First-principles data

zinc-blende hafnium carbide(110) surface (space group F-43m), thickness t = 5.4 Å by DFT-PBEsol (remark: doubtful: it includes the strain energy of another functional's geometry) → surface energy 2.15 J/m²; vs measured: HfC (phase not stated): mean surface energy = 1.825 J/m² (1773 K, multiphase equilibrium)
tetragonal nickel dioxide (NiO2) (space group I4/m), (110) surface, thickness t = 20.0 Å by DFT (LDA) (remark: doubtful: it includes the strain energy of another functional's geometry) → surface energy 0.99 J/m²
rhombohedral Cu2PBr(11-20) surface (space group R3m), thickness t = 5.5 Å by DFT-PBE (remark: doubtful: the cells may differ in a second way, such as a distortion that only some of them made, so their differences needn't come from the stated change) → surface energy -0.07 J/m²
rhombohedral RbO3Br(11-20) surface (space group R3m), thickness t = 9.2 Å by r2SCAN+D3(BJ)-ATM → surface energy 0.29 J/m²
tetragonal FeCoNi(100) surface (space group I4mm), thickness t = 4.9 Å by DFT-PBEsol → surface energy 2.75 J/m²
zinc-blende beryllium sulfide(110) surface (space group F-43m), thickness t = 5.2 Å by WC (remark: doubtful: it includes the strain energy of another functional's geometry) → surface energy 0.97 J/m²
tetragonal Hf3Ge2(100) surface (space group P4/mbm), thickness t = 10.8 Å by DFT-r2SCAN (remark: doubtful: it includes the strain energy of another functional's geometry) → surface energy 2.31 J/m²
L12 Fe3Ni (space group Pm-3m), (111) surface, 4.1 Å film by DFT-PBEsol → surface energy 2.52 J/m²
tetragonal RhNiAl2(110) surface (space group P4/mmm), thickness t = 8.3 Å by r2SCAN+rVV10 (remark: doubtful: it includes the strain energy of another functional's geometry) → surface energy 2.05 J/m²
Ge5SSeTe3 (space group Cm), (010) surface, 4.1 Å film by PET-OMAD-S (machine-learned potential) → surface energy 0.26 J/m²
rhombohedral In2Ga3As4Sb(11-20) surface (space group R3m), thickness t = 6.3 Å by DFT-PBEsol → surface energy 0.58 J/m²
orthorhombic PtNiCuZn(110) surface (space group Pmm2), thickness t = 8.7 Å by PET-OMat-S (machine-learned potential) → surface energy 1.34 J/m²
hexagonal tantalum digermanide (TaGe2) (space group P6222), (0001) surface, thickness t = 6.8 Å by vdW-DF-cx (remark: doubtful: it includes the strain energy of another functional's geometry) → surface energy 2.15 J/m²
orthorhombic aluminum monoxycarbide (Al2CO) (space group Ima2), (010) surface, thickness t = 7.8 Å by DFT-r2SCAN (remark: doubtful: it includes the strain energy of another functional's geometry) → surface energy 1.46 J/m²
NiFe (space group R-3m), (11-20) surface, 7.4 Å film by EAM (force field) → surface energy 1.89 J/m²
trigonal TiNb3Ru6Al2(10-10) surface (space group P-3m1), thickness t = 7.5 Å by DFT-PBEsol → surface energy 2.95 J/m²
monoclinic Ni3Al4(001) surface (space group C2/m), thickness t = 9.0 Å by EAM (force field) → surface energy 1.64 J/m²
monoclinic In2GaAsP2(010) surface (space group Cc), thickness t = 18.5 Å by PET-MAD-S 1.6 (machine-learned potential) → surface energy 0.66 J/m²
monoclinic WMoSi4(100) surface (space group C2/m), thickness t = 7.8 Å by DFT-PBE (remark: doubtful: it includes the strain energy of another functional's geometry) → surface energy 2.38 J/m²
GaBNSb (space group R3m), (11-20) surface, 3.5 Å film by PET-OMat-S (machine-learned potential) → surface energy 0.20 J/m²
tetragonal CaCoNiAs2(100) surface (space group I-4m2), thickness t = 6.0 Å by MACE-MPA-0 (machine-learned potential) → surface energy 0.97 J/m²
L11 CoPt (space group R-3m), (10-10) surface, 3.9 Å film by MEAM (force field) → surface energy 2.10 J/m²
tetragonal Mg3ZnO4(110) surface (space group P4/mmm), thickness t = 6.3 Å by DFT-PBEsol → surface energy 0.94 J/m²
rock-salt zinc oxide(110) surface, thickness t = 6.1 Å by DFT-PBE → surface energy 1.32 J/m²
tetragonal V2FePd(110) surface (space group P4/mmm), thickness t = 5.7 Å by DFT-PBE (remark: doubtful) → surface energy 2.23 J/m²
monoclinic MgAl4(001) surface (space group C2/m), thickness t = 12.5 Å by PET-OMAD-S (machine-learned potential) → surface energy 1.16 J/m²
tetragonal MoGeSi(110) surface (space group I4mm), thickness t = 9.2 Å by DFT-PBEsol → surface energy 2.17 J/m²
monoclinic hafnium titanate (HfTiO4) (space group P21/m), (010) surface, thickness t = 5.5 Å by MACE-MPA-0 (machine-learned potential) (remark: doubtful: the cell's symmetry or starting geometry may have kept it from a lower structure) → surface energy 0.87 J/m²
rutile hafnium oxide(100) surface (space group P42/mnm), thickness t = 12.1 Å by DFT-PBE → surface energy 1.23 J/m²
hexagonal RbMo3Te3(0001) surface (space group P63/m), thickness t = 4.6 Å by DFT-PBE (remark: doubtful: it includes the strain energy of another functional's geometry) → surface energy 0.74 J/m²
tetragonal TiNiSi(001) surface (space group P4/nmm), thickness t = 6.2 Å by DFT-PBEsol (remark: doubtful: it includes the strain energy of another functional's geometry) → surface energy 1.94 J/m²
monoclinic TaNbCN(010) surface (space group Cm), thickness t = 4.5 Å by DFT-PBE → surface energy 2.82 J/m²